DFT results

According to HSE06+D3, CrVO₄H₂ (No. 12) (temperature: 300) has a four-phonon scattering rate normalized to the total rate for heat-carrying phonons at room temperature (BTE at the HSE06 level) of 5.8 % and a mean free path above which phonons carry half of the heat at room temperature (Boltzmann transport, HSE06) of 113.8 nm. At the DFT-HSE06 level, cupric hexafluorosilicate (No. 2) (temperature: 300) shows a four-phonon scattering rate normalized to the total rate for heat-carrying phonons at room temperature (BTE at the HSE06 level) of 24.2 % and a mean free path above which phonons carry half of the heat at room temperature (Boltzmann transport, HSE06) of 9.6 nm. According to DFT-HSE06, nickel dinitrate (No. 14) (temperature: 300) has a four-phonon scattering rate normalized to the total rate for heat-carrying phonons at room temperature (BTE at the HSE06 level) of 37.7 % and a mean free path above which phonons carry half of the heat at room temperature (Boltzmann transport, HSE06) of 10.5 nm. According to DFT-HSE06, MnZnS₂ (No. 122) (temperature: 300) has a four-phonon scattering rate normalized to the total rate for heat-carrying phonons at room temperature (BTE at the HSE06 level) of 21.3 % and a mean free path above which phonons carry half of the heat at room temperature (Boltzmann transport, HSE06) of 308.8 nm. At the DFT-HSE06 level, Au₂FeCoO₄ (No. 10) (temperature: 300) shows a four-phonon scattering rate normalized to the total rate for heat-carrying phonons at room temperature (BTE at the HSE06 level) of 13.5 % and a mean free path above which phonons carry half of the heat at room temperature (Boltzmann transport, HSE06) of 70.6 nm. According to DFT-HSE06, RuBO₃ (No. 167) (temperature: 300) has a four-phonon scattering rate normalized to the total rate for heat-carrying phonons at room temperature (BTE at the HSE06 level) of 2.0 %, a mean free path above which phonons carry half of the heat at room temperature (Boltzmann transport, HSE06) of 121.2 nm and a κ_L enhancement of the isotopically pure crystal over natural abundance at room temperature in HSE06 of 6.2 %. According to DFT-HSE06, CoS (F-43m) (temperature: 300) has a four-phonon scattering rate normalized to the total rate for heat-carrying phonons at room temperature (BTE at the HSE06 level) of 24.0 % and a mean free path above which phonons carry half of the heat at room temperature (Boltzmann transport, HSE06) of 625.7 nm. According to DFT-HSE06, CsNaV2Si4O12 (C2/m) (temperature: 300) has a four-phonon scattering rate normalized to the total rate for heat-carrying phonons at room temperature (BTE at the HSE06 level) of 6.4 % and a mean free path above which phonons carry half of the heat at room temperature (Boltzmann transport, HSE06) of 17.5 nm.